First-principles data

When interstitial C close to the interfaces between SiO2 and both polar basal faces of 4H-SiC (model 3) (1.9 Å from interface 1 into the 4H-SiC, Si-face (0001) 4H-SiC in contact with SiO2, 1×C + 2×Si bonds for Q = +2, 4×Si bonds for Q = -2) is calculated with TASK (remark: one site in one model; its depth differs with its charge; the same calculation in HSE06 missed its lab check), the E(+2/+1) − EV in terms of the 4H-SiC valence band edge is 0.45 eV.